DFT results

Formula, Symmetry, Functional, Remark, Result
MnZn3, Pm-3m, SevenNet-0 (machine-learned potential), not the ground state, GH 18.81 GPa; E_VRH 51.94 GPa; c11 89.80 GPa; c12 63.53 GPa; c44 23.94 GPa; Poisson's ratio (Voigt–Reuss–Hill average) 0.380
MgCuO2, P3m1, MACE-MPA-0 (machine-learned potential), -, GH 28.77 GPa; E_VRH 80.12 GPa; c11 180.5 GPa; c12 121.2 GPa; c13 95.03 GPa; c33 148.6 GPa
Ga3AlP4, P-4m2, LDA, -, GH 54.38 GPa; E_VRH 135.7 GPa; c11 172.5 GPa; c12 32.89 GPa; c13 64.37 GPa
LaCeCu2Sn2, P-3m1, MACE-MPA-0 (machine-learned potential), -, GH 34.06 GPa; E_VRH 85.18 GPa; c11 138.7 GPa; c12 42.52 GPa; c13 45.89 GPa; c33 47.83 GPa